{"compound": "GaN", "system": "iron dopant on a gallium site next to a beryllium dopant on a gallium site, charge -1, spin 5/2, about C1 symmetry, nucleus: Ga with 4 N at 1.93 to 1.97 Å, 3.12 Å from the atom with the most spin, mean of 2 alike", "method": "DFT-HSE06", "⁶⁹Ga quadrupole coupling constant [MHz]": -8.59, "nuclear quadrupole coupling asymmetry η": 0.82, "Voronoi spin population of the atom [electrons]": 0.011, "Ns↑ − Ns↓ in the atom's PAW sphere [electrons]": 0.003, "net p-electron spin within the atom's projector augmented-wave sphere [electrons]": 0.005, "integrated d spin density inside the atomic PAW sphere [electrons]": 0.004}